Simulation summary

Q: What does r2SCAN+rVV10 give for antipolar orthorhombic (Pbca) HfO2 with Mg on 3.12% of the cation sites and compensating vacancies on 1.56% of the O sites (clamped to the polar phase's (111) plane at -3% biaxial strain, in its own lowest orientation, one quasi-random Hf31MgO63 cell)?
A: The effective coordination number of Mg is 5.7, the mean bond length of Mg is 2.089 Å, the effective coordination number of Hf is 6.7, the mean bond length of Hf is 2.109 Å, the effective coordination number of O is 3.4 and the mean bond length of O is 2.108 Å.